Calculated properties

5-layer stack of WSe2 in AbA BcB CbC AcA CaC stacking, sites lettered from the bottom, anions in capitals by rev-vdW-DF2 (remark: not checked against measurements) -> valence band edge E_v relative to the vacuum above the top surface -5.053 eV, conduction band minimum relative to the top vacuum level -4.015 eV
a 5-layer stack of WS2 in AbA BaB AcA CaC AcA stacking, sites lettered from the bottom, anions in capitals by LDA (remark: not checked against measurements) -> valence band edge E_v relative to the vacuum above the top surface -5.310 eV, conduction band minimum relative to the top vacuum level -4.379 eV
2L MoS2 (3R, AbA/BcB), at +4% biaxial strain, sites lettered from the bottom, anions in capitals by r2SCAN+rVV10 (remark: not checked against measurements) -> E_VBM(Γ) − E_vac (top side) -5.530 eV, layer 1 contribution to the VBM (layers counted from the bottom) 45 %, layer 2 contribution to the VBM (layers counted from the bottom) 55 %, conduction band minimum at K relative to the top vacuum level -5.080 eV, proportion of the conduction-band-edge state localised in layer 1 from the bottom 100 %, proportion of the conduction-band-edge state localised in layer 2 from the bottom 0.00 %